## CoSi2(111) without adsorbates, its outer trilayer consisting of one Co plane between two Si planes, surface Si atom (bonded to 3 Co and 2 Si, and to C of the adsorbate; 0.1 Å above the adsorbate-free surface's top heavy atom; one of 2 alike) beside intact adsorbed CpH, at a coverage of 0.91/nm²
r2SCAN+rVV10 results
Si-Co bond length (min): 2.27 angstrom
maximum bond distance r_max(Si–Co): 2.38 angstrom
shortest Si–Si bond: 2.52 angstrom
longest Si–Si bond length: 2.59 angstrom
bond length between surface Si and adsorbate C: 1.94 angstrom